crystal	space group	theory	result
Cd2SiAs4	Pnma	DFT (r2SCAN)	band edge's slope at 300 K (conduction edge at a fixed lattice) -0.24 meV/K; band edge's zero point shift (conduction edge at a fixed lattice) -31 meV; band edge's shift at 300 K (conduction edge at a fixed lattice) -85 meV
FeSi-type RuSi	P213	DFT (r2SCAN)	band edge's slope at 300 K (conduction edge at a fixed lattice) -0.22 meV/K; band edge's zero point shift (conduction edge at a fixed lattice) -58 meV; band edge's shift at 300 K (conduction edge at a fixed lattice) -101 meV
BaCuSi2P3	P21/m	DFT (r2SCAN)	band edge's slope at 300 K (conduction edge at a fixed lattice) -0.18 meV/K; band edge's zero point shift (conduction edge at a fixed lattice) -34 meV; band edge's shift at 300 K (conduction edge at a fixed lattice) -73 meV
chalcopyrite CdSiSb2	-	DFT (r2SCAN)	band edge's slope at 300 K (valence edge at a fixed lattice) 0.05 meV/K; band edge's zero point shift (valence edge at a fixed lattice) 10 meV; band edge's shift at 300 K (valence edge at a fixed lattice) 20 meV
Tl2SiSe3	P-1	DFT (r2SCAN)	band edge's slope at 300 K (valence edge at a fixed lattice) 0.27 meV/K; band edge's zero point shift (valence edge at a fixed lattice) 46 meV; band edge's shift at 300 K (valence edge at a fixed lattice) 111 meV
hexagonal perovskite Ba5Nb4O15	-	DFT (r2SCAN)	band edge's slope at 300 K (valence edge at a fixed lattice) 0.32 meV/K; band edge's zero point shift (valence edge at a fixed lattice) 296 meV; band edge's shift at 300 K (valence edge at a fixed lattice) 346 meV
orthorhombic CaGe2O5	-	DFT (r2SCAN)	band edge's slope at 300 K (valence edge at a fixed lattice) 0.40 meV/K; band edge's zero point shift (valence edge at a fixed lattice) 411 meV; band edge's shift at 300 K (valence edge at a fixed lattice) 475 meV
B-Ta2O5	-	DFT (r2SCAN)	band edge's slope at 300 K (valence edge at a fixed lattice) 0.43 meV/K; band edge's zero point shift (valence edge at a fixed lattice) 303 meV; band edge's shift at 300 K (valence edge at a fixed lattice) 384 meV
Ag2GaAlO4	P-3m1	DFT (r2SCAN)	band edge's slope at 300 K (valence edge at a fixed lattice) 0.03 meV/K; band edge's zero point shift (valence edge at a fixed lattice) 125 meV; band edge's shift at 300 K (valence edge at a fixed lattice) 124 meV
chalcopyrite CuAlSe2	-	DFT (r2SCAN)	band edge's slope at 300 K (valence edge at a fixed lattice) 0.01 meV/K; band edge's zero point shift (valence edge at a fixed lattice) 23 meV; band edge's shift at 300 K (valence edge at a fixed lattice) 20 meV
AgInS2	R-3m	DFT (r2SCAN)	band edge's slope at 300 K (valence edge at a fixed lattice) 0.18 meV/K; band edge's zero point shift (valence edge at a fixed lattice) 47 meV; band edge's shift at 300 K (valence edge at a fixed lattice) 81 meV
Ba3SbP	P21/c	DFT (r2SCAN)	band edge's slope at 300 K (valence edge at a fixed lattice) 0.40 meV/K; band edge's zero point shift (valence edge at a fixed lattice) 83 meV; band edge's shift at 300 K (valence edge at a fixed lattice) 168 meV
ZrP2S6	P42/m	DFT (r2SCAN)	band edge's slope at 300 K (conduction edge at a fixed lattice) -0.17 meV/K; band edge's zero point shift (conduction edge at a fixed lattice) -65 meV; band edge's shift at 300 K (conduction edge at a fixed lattice) -93 meV
Mg6SeS5	C2/m	DFT (r2SCAN)	band edge's slope at 300 K (conduction edge at a fixed lattice) -0.07 meV/K; band edge's zero point shift (conduction edge at a fixed lattice) -59 meV; band edge's shift at 300 K (conduction edge at a fixed lattice) -66 meV
ordered Ga0.75Al0.25N	P-43m	DFT (r2SCAN)	band edge's slope at 300 K (conduction edge at a fixed lattice) -0.16 meV/K; band edge's zero point shift (conduction edge at a fixed lattice) -98 meV; band edge's shift at 300 K (conduction edge at a fixed lattice) -122 meV
ordered Ga0.125Al0.875N	Cm	DFT (r2SCAN)	band edge's slope at 300 K (conduction edge at a fixed lattice) -0.22 meV/K; band edge's zero point shift (conduction edge at a fixed lattice) -163 meV; band edge's shift at 300 K (conduction edge at a fixed lattice) -194 meV